Calculated properties

LiPdH (space group P4/mmm), structure optimized with r2SCAN by r²SCAN + Boltzmann transport with a constant mean free path (remark: this method missed its lab check; a component's sign depends on the scattering that is assumed) → ordinary weak-field Hall coefficient at 295 K (negative if electron-like) (field along a) -3.12 ×10⁻¹⁰ m³/C, ordinary weak-field Hall coefficient at 295 K (negative if electron-like) (field along c) 3.33 ×10⁻¹⁰ m³/C, ordinary weak-field Hall coefficient at 295 K (negative if electron-like) (averaged over directions) -0.967 ×10⁻¹⁰ m³/C
KAu₄Sn₂ (space group I4̄c2), structure optimized with r2SCAN by r²SCAN + spin-orbit coupling + Boltzmann transport with a constant mean free path (remark: the same calculation in r2SCAN missed its lab check) → ordinary weak-field Hall coefficient at 295 K (negative if electron-like) (field along a) -3.69 ×10⁻¹⁰ m³/C, ordinary weak-field Hall coefficient at 295 K (negative if electron-like) (field along c) 9.38 ×10⁻¹⁰ m³/C, ordinary weak-field Hall coefficient at 295 K (negative if electron-like) (averaged over directions) 0.668 ×10⁻¹⁰ m³/C
Ta2V3Si (space group P63/mmc), r2SCAN structure by PBEsol + Boltzmann transport with a constant mean free path (remark: the same calculation in r2SCAN missed its lab check) → ordinary weak-field Hall coefficient at 295 K (negative if electron-like) (field along a) 2.94 ×10⁻¹⁰ m³/C, ordinary weak-field Hall coefficient at 295 K (negative if electron-like) (field along c) -2.61 ×10⁻¹⁰ m³/C, ordinary weak-field Hall coefficient at 295 K (negative if electron-like) (averaged over directions) 1.09 ×10⁻¹⁰ m³/C
211 MAX phase Ta₂AlC, structure optimized with r2SCAN by PBEsol + Boltzmann transport with a constant relaxation time (remark: the same calculation in r2SCAN missed its lab check on Hall coefficients for a constant mean free path; so anisotropic that a polycrystal's value can lie far from the mean) → ordinary weak-field Hall coefficient at 295 K (negative if electron-like) (field along a) -3.99 ×10⁻¹⁰ m³/C, ordinary weak-field Hall coefficient at 295 K (negative if electron-like) (field along c) -0.394 ×10⁻¹⁰ m³/C, ordinary weak-field Hall coefficient at 295 K (negative if electron-like) (averaged over directions) -2.79 ×10⁻¹⁰ m³/C
Sc3Ni4Si4 (space group Immm), r2SCAN structure, axes a < b < c by PBEsol + Boltzmann transport with a constant mean free path (remark: the same calculation in r2SCAN missed its lab check; a component's sign depends on the scattering that is assumed) → ordinary weak-field Hall coefficient at 295 K (negative if electron-like) (field along a) 5.03 ×10⁻¹⁰ m³/C, ordinary weak-field Hall coefficient at 295 K (negative if electron-like) (field along b) 3.27 ×10⁻¹⁰ m³/C, ordinary weak-field Hall coefficient at 295 K (negative if electron-like) (field along c) -2.45 ×10⁻¹⁰ m³/C, ordinary weak-field Hall coefficient at 295 K (negative if electron-like) (averaged over directions) 1.95 ×10⁻¹⁰ m³/C
Lu5Si3 (space group P63/mcm), r2SCAN structure by r²SCAN + spin-orbit coupling + Boltzmann transport with a constant relaxation time (remark: the same calculation in r2SCAN missed its lab check on Hall coefficients for a constant mean free path) → ordinary weak-field Hall coefficient at 295 K (negative if electron-like) (field along a) -18.8 ×10⁻¹⁰ m³/C, ordinary weak-field Hall coefficient at 295 K (negative if electron-like) (field along c) -31.0 ×10⁻¹⁰ m³/C, ordinary weak-field Hall coefficient at 295 K (negative if electron-like) (averaged over directions) -22.9 ×10⁻¹⁰ m³/C
B2 YRh (space group Pm-3m), r2SCAN structure by HSE06 + Boltzmann transport with a constant relaxation time (remark: the same calculation in r2SCAN missed its lab check on Hall coefficients for a constant mean free path; the mean Hall coefficient's sign depends on the scattering that is assumed) → ordinary weak-field Hall coefficient at 295 K (negative if electron-like) 1.86 ×10⁻¹⁰ m³/C
YNi₂Al₃ (space group P6/mmm), structure optimized with r2SCAN by LAK + Boltzmann transport with a constant mean free path (remark: the same calculation in r2SCAN missed its lab check; the mean Hall coefficient's sign depends on the scattering that is assumed) → ordinary weak-field Hall coefficient at 295 K (negative if electron-like) (field along a) 1.23 ×10⁻¹⁰ m³/C, ordinary weak-field Hall coefficient at 295 K (negative if electron-like) (field along c) -12.4 ×10⁻¹⁰ m³/C, ordinary weak-field Hall coefficient at 295 K (negative if electron-like) (averaged over directions) -3.31 ×10⁻¹⁰ m³/C